Within optB88-vdW//rev-vdW-DF2, SiH$_3$OCH(CH$_3$)$_2$(a) → CH$_3$CH(CH$_3$)O(a) + SiH$_3$(a), Ti$_5$Si$_3$(0001), Si/Ti termination (remark: the same calculation in rev-vdW-DF2 missed its lab check; the program warned about an electronic state; the barrier may be too low, as DFT didn't follow the whole path; it probably has a faster way to split) is found to have an activation barrier from the adsorbed reactant of 0.32 eV and an energy of the transition state relative to the gas-phase reactant of -2.62 eV.
A Ga atom (bonded to 4 O; 3.11 Å from the defect) at interstitial H (charge -1; as H on metal; nearest metals In at 1.8 Å, Zn at 2.5 Å, Ga at 2.9 Å, In at 3.1 Å and Ga at 3.1 Å) in a-InGaZnO$_4$ model prepared by cooling at 3 K/ps was studied in LAK on r2SCAN geometries (remark: such values missed their lab check; a learned potential made the glass; usually not the lowest form at this charge; includes a lasting rearrangement of the glass; the sign means little, as η is near 1), where its quadrupole coupling C_Q of ⁷¹Ga equals -13.2 MHz.
Within HISS, a Ga dangling bond (backed by two As and one O) with added NH2 near the interface of Al2O3 on cation-terminated In0.5Ga0.5As(001) (interface 1 (cation-terminated upper (001) face of In$_{0.5}$Ga$_{0.5}$As under Al$_2$O$_3$), 0.4 Å into In$_{0.5}$Ga$_{0.5}$As) (remark: one site in one model; the site was built around H, so may be tight; a lower structure may be missing; not checked against measurements) is found to have a binding energy (positive if bound) relative to a free NH2 radical (charge 0 before and after) of 3.34 eV, a binding energy (positive if bound) relative to a free NH2 radical (Fermi level at the VBM of In0.5Ga0.5As) of 2.33 eV, a binding energy (positive if bound) relative to a free NH2 radical (Fermi level at mid-gap of In0.5Ga0.5As) of 2.75 eV and a binding energy (positive if bound) relative to a free NH2 radical (Fermi level at the CBM of In0.5Ga0.5As) of 3.17 eV.
Within RPBE ΔSCF on r2SCAN+rVV10 geometries, a Cl atom (bonded to W, and to Ir of the surface; Cl-W 2.55 Å, Cl-surface Ir 2.40 Å; one of 2 alike) of intact adsorbed WCl5 on Ir(111) (clean surface) (at a coverage of 0.98/nm²) (remark: its lab check passed, but had no case like this) is found to have a core-level Cl 2p3/2 binding energy (from the Fermi level, calibrated to one measured line) of 198.24 eV.
Within PBEsol, the band of the symmetric W-C stretch of C bonded to O, Ru and three W (mixed with the Ru-C stretch of C bonded to O, Ru and three W; one mode per cell) at the reacting site after the step Ru(dmbd)(CO)3 → Ru(dmbd)(CO)2* + CO* (dmbd = 2,3-dimethylbutadiene) on W(110) (clean) (1.1 nm² per periodic cell) (remark: such values missed their lab check in r2SCAN+rVV10; the product may have lower forms) is found to have a harmonic wavenumber of 606 cm-1.
Within PBEsol, the band of the Hf-O stretch of O bonded to Ga and Hf (mixed with the Ga-O stretch of O bonded to Ga and Hf; one mode per cell) at the reacting site after the step Ga-O-H* + HfCl4 → Ga-O-HfCl3* + HCl (earlier: GaMe3 binds at O-H and loses Me as CH4, then H2O replaces the grafted group's Me with OH, releasing CH4 (twice)) on α-cristobalite SiO$_2$(101) with a single-silanol density of 4.9 nm⁻² (1.6 nm² per periodic cell) (remark: another conformer than in r2SCAN+rVV10; the product may have lower forms) is found to have a mean length of the stretching bonds of 1.887 Å.
Within harmonic transition-state theory on optB88-vdW//rev-vdW-DF2, the elementary step Al(C$_2$H$_5$)$_3$Cl* → Al(C$_2$H$_5$)$_3$* + Cl* on the Al/Cu-terminated η2-CuAl(001) surface, with cell axes ordered b < c < a (remark: the same calculation in rev-vdW-DF2 missed its lab check on barriers; only an estimate, as no saddle converged) is found to have a log10 of the forward rate constant in s⁻¹ (200 °C) of 5.1, a log10 of the forward rate constant in s⁻¹ (300 °C) of 6.5, a log10 of the forward rate constant in s⁻¹ (400 °C) of 7.5 and a log10 of the backward rate constant in s⁻¹ (300 °C, per site at unit coverages) of 5.2.
A Ga atom (bonded to 5 O; to 4 O without the defect; 2.62 Å from the defect) at interstitial H (charge -1; as a hydroxyl; nearest metals Ga at 2.6 Å, Ga at 2.6 Å, Ga at 2.7 Å, Ga at 2.8 Å and Ga at 3.0 Å) in amorphous In-Ga oxide (In:Ga = 1:5) was studied in r2SCAN (remark: such values missed their lab check; a learned potential made the glass; metals trap two of the electrons, and in HSE06 such forms are almost never as stable as charge +1; includes a lasting rearrangement of the glass), where its quadrupole coupling C_Q of ⁷¹Ga equals 15.5 MHz and its field-gradient asymmetry η equals 0.81.
the gas-phase ligand exchange Sn(N(CH$_3$)$_2$)4 + SiH$_2$Cl$_2$ → Sn(N(CH$_3$)$_2$)3Cl + SiH$_2$ClN(CH$_3$)$_2$ was studied in PBE0-D3(BJ)//ωB97X-D3(BJ) (remark: not checked against measurements), where its reaction enthalpy at 298 K equals -79.7 kJ/mol.
Within HSE06, the Al–N complex (Al$_\text{Hf}$–N$_\text{O}$) in ordered Hf$_{0.5}$Zr$_{0.5}$O$_2$ in #7 (polar orthorhombic phase, Hf and Zr in alternate (001) planes, charge +3, spin 1/2, on the O site with 2 Hf and 1 Zr at a mean 2.11 Å, about C1 symmetry, nucleus: Zr with 7 O at 2.05 to 2.32 Å, 3.11 Å from the atom with the most spin) (remark: the isotropic part lacks core polarization) is found to have an axial ⁹¹Zr hyperfine coupling b (A∥ = a + 2b) of -3.13 MHz.
The band of the rock of CH3 bonded to C (mixed with the skeletal bend at CH bonded to two C and O; the 4th highest in wavenumber of 4 such; one mode per cell) at the reacting site after the step AlMe2(OiPr) → AlMe(OiPr)* + Me* on Ru(0001) (clean) (1.0 nm² per periodic cell) was studied in rev-vdW-DF2 (remark: not checked against measurements; the product may have lower forms), where its infrared intensity (per cell, field normal to the surface) equals 0.2 km/mol.
HF$_2$⁻-mediated Si–P bond cleavage in SiF$_3$–PH$_2$ in water, a cluster model of phosphorus-doped silicon (associative attack at 1 molar etchant, with 3 more water molecules included explicitly) was studied in LC-ωPBE-D3(BJ)/SMD//B3LYP-D4 (remark: this method missed its lab check; the change with temperature is unreliable; rough, as its top isn't a saddle), where its log10 of the Eyring rate per bond in s⁻¹ (80 °C, 1 mol/L of etchant) equals 6.4.
cation-codoped polar orthorhombic HfO$_2$ containing Si (6.25% of cation sites) and Sn (6.25% of cation sites) (unstressed, disorder represented by a single Hf$_{28}$Si$_2$Sn$_2$O$_{64}$ quasirandom cell) was studied in r2SCAN (remark: not checked against measurements; the polar phase is strongly distorted), where its mean optical permittivity equals 4.54.
The Ag–vacancy complex (Ag$_\text{Zn}$–V$_\text{O}$) in wurtzite zinc oxide in #186 (spin-polarized, total moment 0 μB at charge state +1 and 1 μB at charge state 0) was studied in HSE06 (remark: one charge is never the lowest (negative U)), where its mass-weighted displacement ΔQ between the charge states (+1/0) equals 6.49 amu^½ Å and its largest displacement of an atom between the charge states (+1/0) equals 0.39 Å.
Within a collision-limit estimate on PBE0-D3(BJ), the gas-phase reaction CaMe2 → CaMe + Me (remark: not checked against measurements) is found to have a log10 of an upper bound on the high-pressure rate constant in s⁻¹ (200 °C) of -6.0, a log10 of an upper bound on the high-pressure rate constant in s⁻¹ (300 °C) of -2.2 and a log10 of an upper bound on the high-pressure rate constant in s⁻¹ (400 °C) of 0.5.
An O atom (bonded to 4 In; 3.06 Å from the defect) at an O vacancy (charge 0; the missing O was bonded to 3 In and 1 Ga; nearest metals Ga at 1.7 Å, In at 1.9 Å, In at 2.4 Å, In at 2.9 Å and In at 3.5 Å) in amorphous 10:1:1 indium-gallium-zinc oxide was studied in r2SCAN (remark: not checked against measurements; a learned potential made the glass; with the core hole its sign may differ), where its initial-state O 1s binding-energy shift (relative to its element's mean in the defect-free film) equals -0.16 eV and its initial-state O 1s binding-energy shift (relative to the same atom without the defect) equals 0.04 eV.